{"formula": "hcp Pb", "sg": "P6₃/mmc, no. 194", "case": "(101̄0) slab, film thickness 12.0 Å", "xc": "rev-vdW-DF2", "DOS near E_F (about ±0.2 eV) [states/eV per atom]": 0.616}
{"formula": "intermetallic Ti₂ZnSn", "sg": "Pmmm, no. 47", "case": "(110) slab, film thickness 7.1 Å", "xc": "GGA-PBE", "DOS near E_F (about ±0.2 eV) [states/eV per atom]": 1.286}
{"formula": "HfN", "sg": "P63/mmc", "xc": "LDA (VWN)", "DOS near E_F (about ±0.2 eV) [states/eV per atom]": 0.273, "average band velocity magnitude at E_F [10⁵ m/s]": 6.400}
{"formula": "WSiC2", "sg": "R3m", "case": "(11-20) surface, 4.6 Å film", "xc": "rev-vdW-DF2", "DOS near E_F (about ±0.2 eV) [states/eV per atom]": 0.431}
{"formula": "titanium tantalum silicide TiTaSi₂", "sg": "R3̄m, no. 166", "case": "(112̄0) slab, film thickness 3.6 Å", "xc": "GGA-PBE", "DOS near E_F (about ±0.2 eV) [states/eV per atom]": 0.629}
{"formula": "intermetallic NiMn", "sg": "R3̄m, no. 166", "case": "(101̄0) slab, film thickness 6.3 Å", "xc": "GGA-PBEsol", "remark": "doubtful", "DOS near E_F (about ±0.2 eV) [states/eV per atom]": 1.739}
{"formula": "GeIn2Te4", "sg": "R3m", "case": "sheet, 2 layers", "xc": "r2SCAN+rVV10", "DOS near E_F (about ±0.2 eV) [states/eV per atom]": 0.220}
{"formula": "Na6ZnSn2", "sg": "C2/m", "case": "(010) surface, 5.4 Å film", "xc": "r²SCAN", "DOS near E_F (about ±0.2 eV) [states/eV per atom]": 0.155}
{"formula": "intermetallic Pd₂Ni₅", "sg": "C2/m, no. 12", "case": "(100) slab, film thickness 4.0 Å", "xc": "GGA-PBEsol", "DOS near E_F (about ±0.2 eV) [states/eV per atom]": 2.129, "spin polarisation in the vicinity of the Fermi level [%]": -80.57, "largest local magnetic moment (spin contribution) [Bohr magnetons]": 0.841}
{"formula": "silver indium telluride AgInTe₂", "sg": "R3̄m, no. 166", "xc": "optB88-vdW", "DOS near E_F (about ±0.2 eV) [states/eV per atom]": 0.536, "average band velocity magnitude at E_F [10⁵ m/s]": 6.216}
{"formula": "indium vanadium selenide InVSe₄", "sg": "P2/m, no. 10", "xc": "LDA", "DOS near E_F (about ±0.2 eV) [states/eV per atom]": 0.571, "spin polarisation in the vicinity of the Fermi level [%]": 18.31, "largest local magnetic moment (spin contribution) [Bohr magnetons]": 0.356}
{"formula": "Nb₃CN₂", "sg": "C2/m, no. 12", "case": "(100) slab, film thickness 14.1 Å", "xc": "GGA-PBEsol", "DOS near E_F (about ±0.2 eV) [states/eV per atom]": 0.440}
{"formula": "C49-TiSi₂", "case": "(001) slab, film thickness 5.3 Å", "xc": "revPBE", "DOS near E_F (about ±0.2 eV) [states/eV per atom]": 0.484}
{"formula": "L12 TiZn₃", "xc": "RPBE", "DOS near E_F (about ±0.2 eV) [states/eV per atom]": 0.762, "average band velocity magnitude at E_F [10⁵ m/s]": 3.644}
{"formula": "TiNbAlC", "sg": "P-3m1", "case": "(10-10) surface, 10.6 Å film", "xc": "GGA-PBE", "DOS near E_F (about ±0.2 eV) [states/eV per atom]": 0.636}
{"formula": "Zr₄CN₃", "sg": "C2/m, no. 12", "case": "(010) slab, film thickness 6.4 Å", "xc": "GGA-PBEsol", "DOS near E_F (about ±0.2 eV) [states/eV per atom]": 0.670}
{"formula": "intermetallic NiPt", "sg": "R3̄m, no. 166", "case": "(101̄0) slab, film thickness 3.8 Å", "xc": "LDA", "DOS near E_F (about ±0.2 eV) [states/eV per atom]": 1.909, "spin polarisation in the vicinity of the Fermi level [%]": -39.00, "largest local magnetic moment (spin contribution) [Bohr magnetons]": 0.786}
{"formula": "lithium zinc silicide Li₂ZnSi₃", "sg": "P3m1, no. 156", "case": "(112̄0) slab, film thickness 6.1 Å", "xc": "optB86b-vdW", "DOS near E_F (about ±0.2 eV) [states/eV per atom]": 0.367}
{"formula": "Nb₂CN", "sg": "R3̄m, no. 166", "case": "(112̄0) slab, film thickness 9.4 Å", "xc": "GGA-PBEsol", "DOS near E_F (about ±0.2 eV) [states/eV per atom]": 0.476}
{"formula": "tantalum niobium nitride TaNbN₂", "sg": "Imm2, no. 44", "case": "(100) slab, film thickness 7.3 Å", "xc": "GGA-PBEsol", "DOS near E_F (about ±0.2 eV) [states/eV per atom]": 0.526}
{"formula": "titanium silicide TiSi", "sg": "Cmmm, no. 65", "case": "(010) slab, film thickness 4.1 Å", "xc": "GGA-PBEsol", "DOS near E_F (about ±0.2 eV) [states/eV per atom]": 0.529}
{"formula": "hafnium niobium nitride HfNbN₂", "sg": "P3̄m1, no. 164", "case": "(112̄0) slab, film thickness 6.0 Å", "xc": "LDA", "DOS near E_F (about ±0.2 eV) [states/eV per atom]": 0.637}
{"formula": "intermetallic Ru₂CuAl₆", "sg": "C2/m, no. 12", "case": "(100) slab, film thickness 8.4 Å", "xc": "r²SCAN", "DOS near E_F (about ±0.2 eV) [states/eV per atom]": 0.335}
{"formula": "ZrPtSi2", "sg": "Pmn21", "case": "(100) surface, 4.1 Å film", "xc": "LDA", "DOS near E_F (about ±0.2 eV) [states/eV per atom]": 0.478}
{"formula": "intermetallic Co₆Pd", "sg": "C2/m, no. 12", "case": "(100) slab, film thickness 4.2 Å", "xc": "vdW-DF-C09", "DOS near E_F (about ±0.2 eV) [states/eV per atom]": 1.095, "spin polarisation in the vicinity of the Fermi level [%]": -71.50, "largest local magnetic moment (spin contribution) [Bohr magnetons]": 1.886}
{"formula": "HfZrNbN3", "sg": "I4mm", "xc": "GGA-PBE", "DOS near E_F (about ±0.2 eV) [states/eV per atom]": 0.369}
{"formula": "V3Ga", "sg": "Cmmm", "xc": "GGA-PBE", "DOS near E_F (about ±0.2 eV) [states/eV per atom]": 1.135, "average band velocity magnitude at E_F [10⁵ m/s]": 2.832}
{"formula": "intermetallic TiW", "sg": "Cmmm, no. 65", "case": "(010) slab, film thickness 4.5 Å", "xc": "WC", "DOS near E_F (about ±0.2 eV) [states/eV per atom]": 1.661}
{"formula": "indium antimonide InSb", "case": "thin (010)-oriented layer, ~9 Å thick", "xc": "GGA-PBE", "remark": "doubtful", "DOS near E_F (about ±0.2 eV) [states/eV per atom]": 0.371}
{"formula": "intermetallic Ir₂Pd₃", "sg": "Immm, no. 71", "case": "(001) slab, film thickness 13.6 Å", "xc": "GGA-PBE", "DOS near E_F (about ±0.2 eV) [states/eV per atom]": 1.467}
{"formula": "MoPt2-type VPt₂", "case": "(010) slab, film thickness 9.4 Å", "xc": "GGA-PBE", "DOS near E_F (about ±0.2 eV) [states/eV per atom]": 1.157}
{"formula": "intermetallic IrCoAl₂", "case": "thin (110)-oriented layer, ~8 Å thick", "xc": "LDA (VWN)", "DOS near E_F (about ±0.2 eV) [states/eV per atom]": 0.633}